First-principles data

| Formula | System | Method | Remark | Polar shift of the metal sublattice along the armchair (AC) direction at s = 0.09 Å [Å] | Polar shift of the metal sublattice along the armchair (AC) direction at s = 0.22 Å [Å] | Polar shift of the metal sublattice along the armchair (AC) direction at s = 0.33 Å [Å] | Polar shift of the metal sublattice along the armchair (AC) direction at s = 0.39 Å [Å] | Polar shift of the metal sublattice along the armchair (AC) direction at s = 0.47 Å [Å] |
|---|---|---|---|---|---|---|---|---|
| SnS-type phase of monolayer SnS | at -4% biaxial strain, uniform polarization reversal at fixed lattice, s is the path length over all atoms | r2SCAN+rVV10 | not checked against measurements | 0.25 | 0.16 | 0.07 | 0.03 | 0.00 |